{"compound": "monoclinic RbTaSBr4", "space_group": "C2", "method": "r2SCAN+rVV10 shifted to the HSE06 gap", "refractive index at long wavelengths": 2.12, "electronic permittivity": 4.50, "refractive index at 589 nm": 2.24, "birefringence at long wavelengths": 0.126, "birefringence at 589 nm": 0.151, "Abbe number": 11}
{"compound": "BaYAlSe4", "space_group": "P21/m", "method": "r2SCAN+rVV10 shifted to the HSE06 gap", "refractive index at long wavelengths": 2.42, "electronic permittivity": 5.87, "refractive index at 589 nm": 2.57, "birefringence at long wavelengths": 0.063, "birefringence at 589 nm": 0.058, "onset of direct absorption at 1 per μm [eV]": 3.20}
{"compound": "ScOF", "space_group": "P41212", "method": "r2SCAN shifted to the HSE06 gap", "refractive index at long wavelengths": 1.77, "electronic permittivity": 3.13, "refractive index at 589 nm": 1.79, "birefringence at long wavelengths": 0.053, "birefringence at 589 nm": 0.055, "Abbe number": 44}
{"compound": "orthorhombic strontium metavanadate", "space_group": "Pnma", "method": "r2SCAN shifted to the HSE06 gap", "refractive index at long wavelengths": 2.15, "electronic permittivity": 4.61, "refractive index at 589 nm": 2.22, "birefringence at long wavelengths": 0.119, "birefringence at 589 nm": 0.115, "Abbe number": 22}
{"compound": "rhombohedral Cs2HI", "space_group": "R-3m", "method": "r2SCAN+rVV10 shifted to the HSE06 gap", "refractive index at long wavelengths": 1.71, "electronic permittivity": 2.93, "refractive index at 589 nm": 1.75, "birefringence at long wavelengths": 0.025, "birefringence at 589 nm": 0.029, "Abbe number": 23}
{"compound": "orthorhombic Pb6O(BO3)3F", "space_group": "Pbcm", "method": "r2SCAN shifted to the HSE06 gap", "refractive index at long wavelengths": 2.05, "electronic permittivity": 4.21, "refractive index at 589 nm": 2.12, "birefringence at long wavelengths": 0.071, "birefringence at 589 nm": 0.084, "Abbe number": 21}
{"compound": "triclinic K2AgSnF8", "space_group": "P-1", "method": "r2SCAN shifted to the HSE06 gap", "refractive index at long wavelengths": 1.46, "electronic permittivity": 2.13, "refractive index at 589 nm": 1.48, "birefringence at long wavelengths": 0.124, "birefringence at 589 nm": 0.148, "Abbe number": 30}
{"compound": "triclinic C16H12BrNO", "space_group": "P-1", "method": "r2SCAN+rVV10 shifted to the HSE06 gap", "refractive index at long wavelengths": 1.87, "electronic permittivity": 3.49, "refractive index at 589 nm": 1.94, "birefringence at long wavelengths": 0.274, "birefringence at 589 nm": 0.318, "Abbe number": 16}
{"compound": "orthorhombic Re2O5(SO4)2", "space_group": "Pba2", "method": "r2SCAN+rVV10 shifted to the HSE06 gap", "refractive index at long wavelengths": 1.94, "electronic permittivity": 3.78, "refractive index at 589 nm": 2.01, "birefringence at long wavelengths": 0.123, "birefringence at 589 nm": 0.142, "Abbe number": 20}
{"compound": "triclinic K2Mg[B6O7(OH)6]2·4H2O", "space_group": "P-1", "method": "r2SCAN shifted to the HSE06 gap", "refractive index at long wavelengths": 1.50, "electronic permittivity": 2.26, "refractive index at 589 nm": 1.51, "birefringence at long wavelengths": 0.060, "birefringence at 589 nm": 0.062, "Abbe number": 92}
{"compound": "monoclinic Cs2Na2ThSe4", "space_group": "C2/m", "method": "r2SCAN+rVV10 shifted to the HSE06 gap", "refractive index at long wavelengths": 2.16, "electronic permittivity": 4.65, "refractive index at 589 nm": 2.28, "birefringence at long wavelengths": 0.082, "birefringence at 589 nm": 0.115, "Abbe number": 12}
{"compound": "rhombohedral strontium tellurite", "space_group": "R-3", "method": "r2SCAN+rVV10 shifted to the HSE06 gap", "refractive index at long wavelengths": 1.84, "electronic permittivity": 3.39, "refractive index at 589 nm": 1.88, "birefringence at long wavelengths": 0.142, "birefringence at 589 nm": 0.153, "Abbe number": 32}
{"compound": "tetragonal K2MnGeTe4", "space_group": "I-42m", "method": "r2SCAN+rVV10 shifted to the HSE06 gap", "refractive index at long wavelengths": 2.65, "electronic permittivity": 7.03, "refractive index at 589 nm": 3.27, "birefringence at long wavelengths": 0.330, "birefringence at 589 nm": 0.633, "onset of direct absorption at 1 per μm [eV]": 1.70}
{"compound": "Ba2MoN3", "space_group": "P-1", "method": "r2SCAN shifted to the HSE06 gap", "refractive index at long wavelengths": 2.61, "electronic permittivity": 6.79, "refractive index at 589 nm": 2.89, "birefringence at long wavelengths": 0.227, "birefringence at 589 nm": 0.407, "onset of direct absorption at 1 per μm [eV]": 1.46}
{"compound": "monoclinic LiErW2O8", "space_group": "P2/c", "method": "r2SCAN shifted to the HSE06 gap", "refractive index at long wavelengths": 2.08, "electronic permittivity": 4.33, "refractive index at 589 nm": 2.13, "birefringence at long wavelengths": 0.097, "birefringence at 589 nm": 0.105, "Abbe number": 31}
{"compound": "monoclinic K3Rh2IrO6", "space_group": "C2/m", "method": "r2SCAN shifted to the HSE06 gap", "refractive index at long wavelengths": 2.32, "electronic permittivity": 5.37, "refractive index at 589 nm": 2.44, "birefringence at long wavelengths": 0.363, "birefringence at 589 nm": 0.466, "Abbe number": 12}
{"compound": "orthorhombic TlScP2S6", "space_group": "Fdd2", "method": "r2SCAN+rVV10 shifted to the HSE06 gap", "refractive index at long wavelengths": 2.26, "electronic permittivity": 5.12, "refractive index at 589 nm": 2.39, "birefringence at long wavelengths": 0.146, "birefringence at 589 nm": 0.178, "Abbe number": 13}
{"compound": "cubic ZrIrZnAl", "space_group": "F-43m", "method": "r2SCAN shifted to the HSE06 gap", "refractive index at long wavelengths": 4.83, "electronic permittivity": 23.3, "refractive index at 589 nm": 4.97, "onset of direct absorption at 1 per μm [eV]": 1.37, "theoretical onset above band gap [eV]": 1.00, "onset of direct absorption at 10 per μm [eV]": 1.45}
{"compound": "KScGe2O6", "space_group": "C2/c", "method": "r2SCAN shifted to the HSE06 gap", "refractive index at long wavelengths": 1.76, "electronic permittivity": 3.11, "refractive index at 589 nm": 1.79, "birefringence at long wavelengths": 0.049, "birefringence at 589 nm": 0.052, "Abbe number": 47}
{"compound": "trigonal Gd6ZnSi2S14", "space_group": "P3", "method": "r2SCAN shifted to the HSE06 gap", "refractive index at long wavelengths": 2.55, "electronic permittivity": 6.51, "refractive index at 589 nm": 2.70, "birefringence at long wavelengths": 0.009, "birefringence at 589 nm": 0.013, "Abbe number": 13}
{"compound": "trigonal Ba3CaU2O9", "space_group": "P-3m1", "method": "r2SCAN+U shifted to the HSE06 gap", "refractive index at long wavelengths": 1.98, "electronic permittivity": 3.93, "refractive index at 589 nm": 2.02, "birefringence at long wavelengths": 0.012, "birefringence at 589 nm": 0.013, "Abbe number": 35}
{"compound": "Li2CuBr4", "space_group": "C2/m", "method": "r2SCAN shifted to the HSE06 gap", "refractive index at long wavelengths": 1.99, "electronic permittivity": 3.96, "refractive index at 589 nm": 2.21, "birefringence at long wavelengths": 0.267, "birefringence at 589 nm": 0.476, "onset of direct absorption at 1 per μm [eV]": 2.36}
{"compound": "melilite-type SrGdAl3O7", "space_group": "Cmm2", "method": "r2SCAN shifted to the HSE06 gap", "refractive index at long wavelengths": 1.71, "electronic permittivity": 2.93, "refractive index at 589 nm": 1.73, "birefringence at long wavelengths": 0.027, "birefringence at 589 nm": 0.028, "Abbe number": 59}
{"compound": "rhombohedral Sr3Mn2O8", "space_group": "R-3m", "method": "r2SCAN+U shifted to the HSE06 gap", "refractive index at long wavelengths": 2.01, "electronic permittivity": 4.04, "refractive index at 589 nm": 2.07, "birefringence at long wavelengths": 0.028, "birefringence at 589 nm": 0.031, "Abbe number": 21}